Computed values

Task: estimate the PBE+D3(BJ) result for a sheet of PtSSe (two monolayers stacked with a 180° twist, selenium above sulfur).
Answer: calculated band gap 0.90 eV

Task: estimate the PET-OMAD-S (machine-learned potential) result for Au3CuSn2Sb2 in P2/m (1 + 1 superlattice).
Answer: bulk modulus 89 GPa